Computed values

Crystal & Space group & Case & Method & Remark & Result \\
\hline
Ge2PdPt5Si & Amm2 & - & r2SCAN & - & distance from Pt to its farthest first-shell neighbor 2.958 Å \\
Fe2Ni3Pt3 & Cmmm & - & PBE & - & distance from Pt to its farthest first-shell neighbor 2.695 Å \\
BiGaPt2 & Pmmn & biaxial ε∥ = -3%, (001) plane & PBEsol & - & distance from Pt to its farthest first-shell neighbor 2.973 Å; εzz (z normal to the (001) plane) 5.176 % \\
GeNiPtSi & Pm & biaxial ε∥ = -1%, (010) plane & PBE & - & distance from Pt to its farthest first-shell neighbor 2.957 Å; εzz (z normal to the (010) plane) 1.232 % \\
CoMnNiPt & Imma & biaxial ε∥ = -1%, (001) plane & PBEsol & - & distance from Pt to its farthest first-shell neighbor 2.582 Å; εzz (z normal to the (001) plane) 0.557 % \\
FeMnPt2 & Pmmm & - & PBEsol & - & distance from Pt to its farthest first-shell neighbor 2.748 Å \\
Ni2Pd3PtSi3 & Amm2 & - & PBEsol & - & distance from Pt to its farthest first-shell neighbor 2.430 Å \\
NiPd2Pt5Si8 & Pm & uniaxial strain ε = -1.2% along [010] & PBE & - & distance from Pt to its farthest first-shell neighbor 2.946 Å; avg. transverse strain εT 0.429 % \\
Pt3Se8Ta2 & Pbam & biaxial ε∥ = -2%, (001) plane & PBEsol & - & distance from Pt to its farthest first-shell neighbor 2.880 Å; εzz (z normal to the (001) plane) 0.526 % \\
CoFe3Pt4 & C2/m & uniaxial strain ε = +0.5% along [001] & PBE & - & distance from Pt to its farthest first-shell neighbor 2.724 Å; avg. transverse strain εT -0.140 % \\
Mn2NiPt & Pmmm & biaxial ε∥ = +1.5%, (001) plane & LDA & doubtful & distance from Pt to its farthest first-shell neighbor 2.659 Å; εzz (z normal to the (001) plane) -0.814 % \\
Ge3NiPt7Si5 & Pm & biaxial ε∥ = -1.2%, (001) plane & PBEsol & - & distance from Pt to its farthest first-shell neighbor 3.076 Å; εzz (z normal to the (001) plane) 1.423 % \\
Pt2GeSi & P21/m & +1.5% biaxial strain in the (010) plane & PBE & - & distance from Pt to its farthest first-shell neighbor 3.204 Å; εzz (z normal to the (010) plane) -1.673 % \\
GePd2Pt2Si3 & Pm & uniaxial strain ε = -1.5% along [010] & PBEsol & - & distance from Pt to its farthest first-shell neighbor 2.963 Å; avg. transverse strain εT 0.635 % \\
Ni2PtRuSi4 & Pm & uniaxial strain ε = -1.5% along [100] & PBE & - & distance from Pt to its farthest first-shell neighbor 2.871 Å; avg. transverse strain εT 0.775 % \\
Ge4Ni2PdPt & Pm & biaxial ε∥ = +2%, (001) plane & r2SCAN & - & distance from Pt to its farthest first-shell neighbor 2.954 Å; εzz (z normal to the (001) plane) -2.128 % \\
PtNi3Ge2Si2 & Pm & at 3 GPa & PBE & - & distance from Pt to its farthest first-shell neighbor 2.880 Å; relative volume change -1.911 % \\
Co2PdPt & Cmmm & uniaxial strain ε = +1% along [001] & PBE & - & distance from Pt to its farthest first-shell neighbor 2.707 Å; avg. transverse strain εT -0.271 % \\
Pt4SSe4Te3 & Cm & biaxial ε∥ = +3.6%, (001) plane & r²SCAN+D3(BJ) & - & distance from Pt to its farthest first-shell neighbor 2.686 Å \\
Al3Pt5 & Pbam & biaxial ε∥ = +1.2%, (001) plane & PBEsol & - & distance from Pt to its farthest first-shell neighbor 3.299 Å; εzz (z normal to the (001) plane) -1.370 % \\
Mn2Ni5Pt & Pmmm & - & PBEsol & - & distance from Pt to its farthest first-shell neighbor 2.578 Å \\
Pt3Cd4 & C2/m & -0.5% biaxial strain in the (001) plane & PBE & - & distance from Pt to its farthest first-shell neighbor 2.865 Å; εzz (z normal to the (001) plane) 0.525 % \\
PtAg2H2 & Immm & -0.75% uniaxial strain along [010] & PBEsol & - & distance from Pt to its farthest first-shell neighbor 1.682 Å; avg. transverse strain εT 0.273 % \\
PtPdNi2Si4 & Pm & +1% biaxial strain in the (100) plane & PBE & - & distance from Pt to its farthest first-shell neighbor 2.858 Å; εzz (z normal to the (100) plane) -0.777 % \\